First-principles data

interstitial Ir in fluorinated silica glass (SiOF) containing 7% F, charge state -1, ground-state site in each structural model, averaged over models
functional: DFT-r2SCAN
remark: this method missed its lab check; the glass is a bond-switching model
nearest-neighbour distance from Ir: 1.97 Å

amorphous SiO2 with 4.1×10¹⁴ OH/cm², MoO2Cl2 adsorbed on a full inhibitor layer of pinacolborane (bound by HBpin + H* → BC6H12O2* + H2; 2.8 per nm²), less one molecule per cell,, simulation cell cross-section 1.45 nm²
functional: rev-vdW-DF2//r2SCAN+rVV10
remark: not checked against measurements; one patch of a glass that a learned potential made; the slab has a lower form
molecular ΔE_ads (negative for binding): -0.51 eV

Au adatom defect on a suspended 1T-HfSe2 monolayer
functional: rev-vdW-DF2
most stable charge state for E_F at midgap: 1 e

isolated neutral As–Bi diatomic system, energetically most favorable electronic state identified
functional: scalar-relativistic r2SCAN
energy of the next electron configuration found above the lowest at 0.9 Å separation: 0.86 eV

SiH3I adsorbed on Si-terminated IrSi(011) (axes b < a < c)
functional: r2SCAN+rVV10//rev-vdW-DF2
remark: the same calculation in rev-vdW-DF2 missed its lab check; some starts fell apart, so it may be short-lived
adsorption energy, with more negative values meaning stronger binding: -0.67 eV
reaction energy to form it from the gases SiH4, HI and H2: -1.37 eV

interstitial hydrogen in amorphous gallium zinc oxide (Ga:Zn = 1:2), 156-atom model no. 2, E_F = E_CBM, chemical potential from ½H2
functional: DD-PBE0
remark: a learned potential made the glass; the activation energy is too high, to judge by measurements
formation energy of the most stable site plus percolation barrier for migration, charge +1: 1.05 eV

zinc-blende SiGe (F-43m), Hf on Si's site, an ordered alloy, in its lowest form at each charge
functional: DD-r2SCAN
remark: not checked against measurements
isotropic elastic dipole in charge state 0 (positive for lattice expansion): 8.2 eV

SrGaGe (P6_3/mmc), at the r2SCAN equilibrium geometry
functional: r2SCAN + SOC
⟨v_F⟩: 4.99 ×10⁵ m/s

bare NiAl(110) surface, surface Ni atom (bonded to 6 Al and 4 Ni, and to C of the adsorbate; level with the adsorbate-free surface's top heavy atom) beside intact adsorbed hexafluoroacetylacetone (enol), surface coverage 1.08 nm⁻²
functional: PBEsol ΔSCF on r2SCAN+rVV10 geometries
remark: its lab check passed, but had no case like this
Ni 2p3/2 core-level binding energy relative to E_F (calibrated against one experimental peak): 852.91 eV
Ni 2p3/2 binding energy shift relative to the substrate peak: 0.04 eV

dissociation of adsorbed CH2CH into CH2C* and H* on Si-terminated TaSi2(10-12)
functional: rev-vdW-DF2
remark: this method missed its lab check
barrier height from the adsorbed reactant to the transition state: 0.77 eV

*Al(C2H5)Cl2 → *AlCl2 + *C2H5 on the Al-terminated (110) facet of Al3Ta
functional: r2SCAN+rVV10//rev-vdW-DF2
remark: the same calculation in rev-vdW-DF2 missed its lab check; the saddle is mainly another motion than the bond's breaking
barrier height from the adsorbed reactant to the transition state: 0.72 eV
E_TS relative to the gas-phase reactant: -1.48 eV

Au(111) (clean surface), ordered monolayer of the carboxylic acid C9H18O2 (R-COOH → RCOO* + ½ H2, R = octyl), 5.49 molecules/nm², 2 per cell
functional: rev-vdW-DF2
remark: without the herringbone reconstruction
no. of gauche bonds in tails: 0 per cell
average number of bonds to the surface: 2 per molecule
mean bond length between adsorbate O and surface Au: 2.23 Å

reaction of ZrF4 with N2H4 to form Zr(NH2NH)F3 and HF in the gas phase
functional: PW6B95-D3(BJ)//ωB97X-D3(BJ)
remark: the same calculation in ωB97M-V missed its lab check on activation energies; the saddle lies below the separated products
Δ‡H at 298 K (singlet PES, referenced to separated reactants): 34.5 kJ mol⁻¹

gas-phase dissociative ionization e⁻ + AlEtCl2 → AlEtCl⁺ + Cl + 2 e⁻
functional: ωB97M-V//ωB97X-D3(BJ)
remark: not checked against measurements
thermodynamic threshold (T = 0 K): 11.90 eV

underdense amorphous InGaZnO4 of density 5.53 g/cm³, O atom (bonded to 1 Ga and 2 Zn; 3.72 Å from the defect) at an O vacancy holding one H (charge -1; as H on metal; the missing O was bonded to 3 In and 1 Ga; nearest metals Zn at 1.4 Å, In at 1.8 Å, In at 2.3 Å, Ga at 3.0 Å and Ga at 3.5 Å)
functional: LAK on r2SCAN geometries
remark: such values missed their lab check; a learned potential made the glass; metals trap two of the electrons, and in HSE06 such forms are almost never as stable as charge +1; includes a lasting rearrangement of the glass
¹⁷O quadrupole coupling constant (C_Q): 5.03 MHz

gas-phase reaction Ni(acac)2 → Ni(CH3C(O)CHCO)(acac) + CH3, acac: acetylacetonate
functional: r2SCAN+rVV10//PBE0-D3(BJ)
remark: not checked against measurements; a ground state's spin is unsure
ΔH_rxn at 298 K: 280.7 kJ mol⁻¹